Calculated properties

Crystal; Functional; E_rel (start = 0) [eV]
Si: silicon with 2 As added and 3 Si removed, structure 0c01b8; r²SCAN; -1.19
Al2O3: the α-Al2O3(0001) surface with 2 Al and 2 F added, and 1 O removed, structure dbef3d; r²SCAN; -0.44
SiC: 4H-SiC with 3 C and 1 O added, and 2 Si removed, structure b513d5; r²SCAN; -7.58
HfO2: polar orthorhombic HfO2 with 1 F, 1 Si and 1 H added, and 1 Hf removed, in charge state +2, structure 12c627; PBEsol; 0.96
SiO2: α-quartz with 1 O and 3 H added, and 1 Si removed, structure 8423a6; PBEsol; 0.03
MoS2: monolayer MoS2 with 1 Ni and 3 O added, structure 6cc9c3; PBEsol; 0.11
WSe2: monolayer WSe2 with 2 O added and 1 Se removed, structure 73c4ca; PBEsol; 0.53
Ge: germanium with 1 B and 1 N added, and 3 Ge removed, in charge state −1, structure 6f4ee4; PBEsol; 0.24
TiN: the TiN(001) surface with 1 Cl and 2 O added, and 1 N removed, structure d2a8b9; r²SCAN; -6.57
MgO: MgO with 1 C, 1 O and 3 H added, and 1 Mg removed, in charge state +1, structure 2b8789; PBEsol; -0.14
GaN: GaN with 1 F, 1 N and 1 Si added, and 1 Ga removed, structure b3f12e; PBEsol; -0.35
Cu: the Cu(111) surface with 1 Cu, 2 O and 1 S added, structure 8ed00f; PBEsol; -0.77
BN: monolayer hexagonal BN with 2 C and 2 O added, structure 59882c; PBEsol; 1.82
InP: the InP(110) surface with 2 O, 1 Si and 2 H added, structure e96312; PBEsol; -0.18
ZrO2: monoclinic ZrO2 with 1 C, 1 N and 1 H added, and 1 O removed, structure bd27b2; PBEsol; -1.81
Ru: the Ru(0001) surface with 3 N and 2 H added, structure d7dfcb; PBEsol; -1.29